Computed values

We ran DFT-PBEsol on molybdenum incorporated on the indium sublattice (Mo_In) in cubic indium sesquioxide (C2-symmetric In site, q = +2, 1 unpaired electron(s)) (remark: the force constants are rough; sensitive to a small gap between the defect's levels) and found that its longitudinal force constant Φ_L(Mo–O) for the 2 O atoms nearest to Mo is 10.9 eV/Å², its Mo–O bond-stretching force constant k (3rd–4th closest O atoms) is 10.1 eV/Å² and its k_stretch(Mo–O) for the 5th–6th nearest O is 1.8 eV/Å².